{"compound": "4H-SiC", "system": "defect pair of silicon on the carbon site and a vacancy on the carbon sublattice, 4H polytype, charge +1, spin 1/2, on the quasi-cubic site of C and the quasi-cubic site of C, about C1 symmetry, nucleus: Si with 4 Si at 2.16 to 2.21 Å, part of the defect, 3.5 Å from the atom with the most spin", "method": "r2SCAN on HSE06 geometries", "N↑ − N↓ in the atom's Voronoi cell [electrons]": 0.022}
{"compound": "diamond cubic Si", "space_group": "Fd3̄m, cubic", "system": "defect pair of a fluorine interstitial and an oxygen interstitial, charge 0, spin 1/2, about Cs symmetry, nucleus: Si with 4 Si at 2.35 to 2.37 Å, 3.16 Å from the atom with the most spin, mean of 2 alike", "method": "DD-PBE0 on HSE06 geometries", "remark": "this charge is never the stable one", "N↑ − N↓ in the atom's Voronoi cell [electrons]": 0.028}